First-principles data

Crystal, Symmetry, Functional, Resistivity times mean free path along worst axis [×10⁻¹⁶ Ω m²]
RuAu₅Zn₆, No. 65, r2SCAN, 19.2